crystal, space group, case, theory, result
indium aluminum phosphide InAlP2, P-4m2, H-on-P substitution (HP), r²SCAN, "d_min(H–Al), q = -2 1.60 Å; distance of the H atom from the lattice site, charge -2 1.09 Å"
Al2SbAs, P-4m2, "H on As's site, an ordered alloy", r2SCAN+rVV10, "d_min(H–Al), q = +2 1.87 Å; distance of the H atom from the lattice site, charge +2 1.11 Å; d_min(H–Al), q = 0 1.79 Å; distance of the H atom from the lattice site, charge 0 1.41 Å; d_min(H–Al), q = -1 1.66 Å; distance of the H atom from the lattice site, charge -1 1.32 Å"